With optB88-vdW//rev-vdW-DF2, we obtain for Ti(CH3CH(CH2)CH3)Br3 adsorbed on the Al-terminated Al3Ti(110) surface (remark: the same calculation in rev-vdW-DF2 missed its lab check) a formation energy (against Ti(s), HBr(g), CH4(g) and H2(g)) of -3.62 eV.